Calculations on one impact of a neutral 25 eV Xe atom on Si(100)-(2×1), with one Br on each dimer atom (incident along the normal, on a line that passes 0.93 Å from Br 2.1 Å above the top and 0.70 Å from Si at the top, slab at 0 K) with r²SCAN molecular dynamics (remark: one trajectory, not a mean) yield a total kinetic energy of the atoms remaining at the end of the 559 fs trajectory of 7.01 eV, a final ΔE_pot (t = 559 fs) of 9.68 eV and an energy extracted by the damping forces emulating the rest of the solid over the whole 559 fs run of 5.93 eV.
With HISS, we obtain for an ordinary germanium-germanium bond near the boundary between nitridated GeO2 and the Ge(001) surface (1.1 Å into the Ge from interface 2, total charge 0, reaction: among the atoms of Ge-Ge + NH3, a step that breaks Ge-N, Ge-Ge and N-H and forms Ge-H, Ge-H, Ge-O and Ge-N) (remark: one path at one site in one model; a more direct path may be much lower; an end point may not be fully relaxed; more than one step, with one saddle converged; not checked against measurements) a TS energy referenced to the separated reactants, neutral site and gas-phase NH3 of 2.81 eV.
Calculations on a free-standing (101) slab of polar orthorhombic (Pca21) Hf0.5Zr0.5O2 with 4 cation layers (P ∥ c, alt. Hf/Zr planes, 1×2 cell, 1 O²⁻ per 74 Å² relocated from (−) face to (+) face) with one-shot HSE06 on r²SCAN+rVV10 orbitals and geometries (remark: not checked against measurements; the bare film is only metastable; it may have no barrier to the lower form; only metastable) yield a per-pair energy of adding charges to the surfaces of the bare film (negative means energetically favourable) of -0.438 eV and an ionisation potential shift relative to the clean slab (measured from the bulk valence band maximum, averaged over the two faces) of 0.54 eV.
Calculations on the reaction HCHO* → HCO* + H* on Rh(100) with RPBE//rev-vdW-DF2 yield a reaction barrier measured from the adsorbed reactant of 0.11 eV and a transition-state energy referenced to the vapour-phase reactant of -0.53 eV.
With r2SCAN meta-GGA, we obtain for an O atom (bonded to 1 In, 2 Ga and 1 Zn; 2.64 Å from the defect) at an O vacancy with one H 3.4 Å away (charge -1; as H on metal; the missing O was bonded to 2 Ga and 2 Zn; the metals nearest to the vacant site are Zn at 1.3 Å, Zn at 1.6 Å, Ga at 2.3 Å, In at 2.8 Å and Ga at 3.2 Å) in melt-quenched amorphous InGaZnO4 (quench rate 3 K/ps) (remark: such values missed their lab check; a learned potential made the glass; it may ionize in a larger cell; metals trap two of the electrons, and in HSE06 such forms are almost never as stable as charge +1) an oxygen-17 quadrupolar coupling C_Q of 3.58 MHz and an EFG asymmetry parameter η of 0.61.
Calculations on the H adatom on acetylacetonate-covered Ir(211) (2.2 ligands nm⁻²) (1.82 nm² cell, acac: acetylacetonate) with optB88-vdW//rev-vdW-DF2 (remark: the same calculation in rev-vdW-DF2 missed its lab check on clean surfaces) yield a formation energy referenced to gas-phase H2 of -0.41 eV.
Calculations on an O atom (of a hydroxyl; neighbours Ga at 1.94 Å (which has 4 O), Zn at 2.19 Å (5 O), Zn at 2.31 Å (4 O); H at 0.973 Å; 0.97 Å from the defect) at interstitial H (charge +1; as a hydroxyl; nearest metals Zn at 2.4 Å, Ga at 2.5 Å, In at 2.7 Å, Zn at 2.8 Å and Ga at 3.1 Å) in amorphous 2:1:1 indium-gallium-zinc oxide with r²SCAN with half a core hole (remark: such values missed their lab check; a learned potential made the glass) yield a shift in the O K-edge absorption threshold with respect to the same atom without the defect of 2.23 eV and an O K-edge XANES centroid shift (same atom, with defect minus without) of 1.08 eV.
With ωB97M-V/SMD//B3LYP-D4, we obtain for the first activated complex formed when an aqueous H2F3⁻ ion breaks the silicon–oxygen bond of the SiO2 model compound Si(OSiH3)2(OH)-OH (3 further explicit waters, etchant at 1 mol/L, associative path; at this point: Si-F forms and H transfer) a Wiberg bond order (WBO) of the silicon–oxygen bond to the leaving group of 0.61, an IAO partial charge of the central Si of 1.91 e, a leaving O atom charge (IAO) of -0.84 e and a Wiberg bond index of the forming Si–F bond of 0.22.
With HISS, we obtain for the N-for-O substitution in amorphous Ga-Zn oxide with 1 Ga to every 1 Zn (remark: a learned potential made the glass; not checked against measurements, and a related check on crystals missed) an O vacancy filling energy standard deviation across sites (½N2 as the source, initial charge 0, final charge -1, Fermi energy at the CBM) of 0.59 eV and an O vacancy filling energy standard deviation across sites (½N2 as the source, initial charge +2, final charge -1, Fermi energy at the CBM) of 0.90 eV.
With r2SCAN meta-GGA, we obtain for Zn incorporated on the In sublattice in bixbyite In2O3 [Ia-3, No. 206] (site In (C2), q = +3, 2 unpaired spins) a Zn off-centering distance d_off of 0.48 Å.
Calculations on a Ga monovacancy paired with S incorporated on the N sublattice in GaN (charge 0, spin 1, about C1 symmetry, nucleus: Ga with 4 N at 1.93 to 1.95 Å, 1.93 Å from the atom with the most spin) with PBEsol on HSE06 geometries yield a ⁶⁹Ga quadrupolar coupling constant CQ of 8.82 MHz and a ∫(ρ↑ − ρ↓) dV over the atom's Voronoi cell of -0.001 electrons.
Calculations on the reaction Zn-O + H2 → Zn-H + H-O of one molecule with one Zn-O bond in a-Zn2SiO4 (at a representative 2.07 Å Zn–O bond, with the attacked Zn coordinated by 5 O, and the leaving O by 1 Si and 3 Zn at 96°, 117° and 121° to that bond) with r²SCAN on r²SCAN+rVV10 geometries (remark: not checked against measurements; a learned potential made the glass; the search is unsure in glasses with a metal) yield a reactant complex energy with respect to the isolated molecule and the empty glass of 0.91 eV.